Within r²SCAN, NaSmGeO4 (space group No. 62) is found to have a bulk modulus B of 90 GPa.
Within r²SCAN, ZrIn2 intermetallic (space group No. 141) is found to have an electric field gradient Vzz at Zr of -2.41 ×10²¹ V/m², an asymmetry parameter of the electric field gradient at Zr of 0.75, an abs(CQ) for Zr of 10.2 MHz and a highest nuclear quadrupole resonance frequency of zirconium of 2.82 MHz.
magnesium manganese titanium sulfide (Mg2MnTi3S8) (space group No. 166) was studied in r²SCAN, where its calculated energy band gap equals 0.00 eV.
barium neodymium manganese oxide (Ba4NdMn3O12) (space group No. 166) was studied in r2SCAN+U, where its 5d-projected local density of states at the Fermi level per eV per barium atom equals 0.062, its 5d-projected local density of states at the Fermi level per eV per neodymium atom equals 0.074, its 3d-projected local density of states at the Fermi level per eV per manganese atom equals 0.72 and its 2p-projected local density of states at the Fermi level per eV per oxygen atom equals 0.75.
Ruthenium-99 Mössbauer spectra of nickel ruthenium selenide (Ni2RuSe4) (space group No. 2) was studied in r²SCAN, where its ruthenium isomer shift referenced to metallic ruthenium equals -0.57 mm/s, its e²qQ for Ru equals 0.46 mm/s, its electric field gradient Vzz at Ru equals 5.95 ×10²¹ V/m² and its asymmetry parameter of the electric field gradient at Ru equals 0.94.
Cs2BeGeO4 (space group Fddd) was studied in HSE06, where its calculated Eg^dir equals 5.57 eV and its calculated SOC-corrected band gap equals 5.57 eV.
Within r2SCAN+rVV10, C16H16CuN2O5 (space group P-1) is found to have a N 2p electron count per atom (filled states) of 3.5, a band center ε_2p − E_VBM of occupied N states of -5.14 eV, a H 1s electron count per atom (filled states) of 0.6, a band center ε_1s − E_VBM of occupied H states of -5.91 eV, a Cu 3d electron count per atom (filled states) of 9.3 and a band center ε_3d − E_VBM of occupied Cu states of -1.96 eV.
Within r2SCAN+rVV10, yttrium silver bismuth sulfide (Y4AgBiS8) (space group No. 160) is found to have a bulk modulus B of 64 GPa.
Within r2SCAN+rVV10 shifted to the HSE06 gap, Mg2Ga2Se4S (space group No. 164) is found to have a n(0) of 2.47, an optical dielectric constant of 6.11, a refractive index at a wavelength of 589 nm of 2.63, a zero-frequency electronic birefringence Δn(0) of 0.113, a birefringence Δn at 589 nm of 0.170 and an energy at which direct absorption first reaches 1 per micrometre of 2.48 eV.
Ta2MoSe2S4 (space group No. 156) was studied in r2SCAN+rVV10, where its magnetic moment equals 0.15 μB/atom.
ordered CdSe0.75S0.25 (space group No. 31) was studied in r2SCAN+rVV10, where its electron density-of-states effective mass equals 0.11 m_e, its 300 K effective density of conduction-band states NC equals 9.7e+17 cm⁻³, its energy distance from the lowest conduction band to the next equals 1.46 eV, its hole effective mass mp* equals 1.1 m_e, its DOS effective mass m*_DOS (holes) equals 1.6 m_e and its hole effective density of states (Nv) at room temperature equals 5e+19 cm⁻³.
C10H12ClN3O3S (space group No. 9) was studied in r2SCAN + spin-orbit coupling, where its r²SCAN bandgap including SOC equals 3.97 eV.